DFT results

[HSE06] ScSe₂, film, in (001) orientation,, roughly 10 Å in thickness, outermost Se sites occupied by Te: calculated band gap = 1.13 eV
[HSE06] cupric oxide (I4/m, #87): calculated band gap = 0.00 eV
[LDA] CrW (P4/nmm, #129), (001) surface plane, t_film = 18.0 Å: calculated band gap = 0.00 eV
[r2SCAN] Al₄MgSr (P6/mmm, #191): calculated band gap = 0.00 eV
[HSE06] In3GaP3Sb (Amm2), (010) surface, 8.4 Å film: calculated band gap = 0.89 eV
[HSE06] B₂CNi₂Tb (I4/mmm, #139), (100) surface plane, t_film = 5.2 Å: calculated band gap = 0.00 eV
[HSE06] Al₄Ni₃Ru (P4/mmm, #123): calculated band gap = 0.00 eV
[HSE06] Ti2VMo2, (0001) film, about 14 Å thick (on the ordered crystal's own axes): calculated band gap = 0.00 eV